formula, system, theory, remark, thermodynamically stable charge state with EF at the 4H-SiC valence band maximum [e], stable charge state for EF at the 4H-SiC conduction band minimum [e]
O on C's site with added H near the interface of nitrided SiO2 on the polar faces of 4H-SiC, "6.8 Å into the 4H-SiC from interface 1, the Si face, (0001), of 4H-SiC against nitrided SiO2", HSE, one site in one model; shallow levels aren't counted; the passivant doesn't stay bonded at the defect, 3, -1